Simulation summary

Compound; Symmetry; Case; Method; Remark; Result
WCa₂TeO₈; I4̄, No. 82; -3% biaxial strain in the (100) plane; DFT-r2SCAN; -; "energy relative to the unstrained structure 10.33 meV atom⁻¹; average in-plane stress (tensile positive) -3.699 GPa"
SnIn₂Bi₃Au₃; P3m1, No. 156; +2% biaxial strain in the (0001) plane; DFT-PBE; doubtful; energy relative to the unstrained structure 3.861 meV atom⁻¹
Mo2SSe3; -; sheet, +0.75% biaxial strain in its plane; rSCAN; -; "energy relative to the unstrained structure 1.386 meV atom⁻¹; average in-plane stress (tensile positive) 1.106 N/m"
AlGaN₂; R3m, No. 160; -0.75% uniaxial strain along [11-20]; DFT-PBEsol; -; "energy relative to the unstrained structure 0.583 meV atom⁻¹; uniaxial stress σ (positive in tension) -2.236 GPa"